Crystal	System	Theory	Remark	lg of the substrate-to-substrate uptake rate ratio, W(110) divided by AlN, T = 150 °C	lg of the substrate-to-substrate uptake rate ratio, W(110) divided by AlN, T = 250 °C	lg of the substrate-to-substrate uptake rate ratio, W(110) divided by AlN, T = 350 °C
bare W(110) vs. AlN(0001) with every outermost Al atom capped, NH$_2$:NH$_3$ = 3:1	initial uptake of tetrakis(dimethylamido)hafnium after the inhibitor 3-hexyne (100 Pa; a full layer wherever it stays), partial pressure of the precursor: 10 Pa	transition-state theory on optB88-vdW//r²SCAN+rVV10 (no better than guessing on published processes)	r2SCAN+rVV10 missed its lab check on sticking probabilities; first steps on ideal surfaces, not a film's selectivity; this approach missed its lab check on selectivity; uptake on W(110) is rough	-13.0	-11.0	-9.6